First-principles data

| crystal | system | functional | remark | sum of the two in-plane components of the infrared intensity per cell [km/mol] |
|---|---|---|---|---|
| α-cristobalite SiO₂(101) at a coverage of 4.9 NH₂ nm⁻² | band of the scissor of NH2 bonded to Si (the lower in wavenumber of 2 such; 4 modes per cell), A_cell = 1.6 nm² | GGA-PBEsol | not checked against measurements; one of several forms of this termination; rough, from few k-points | 31 |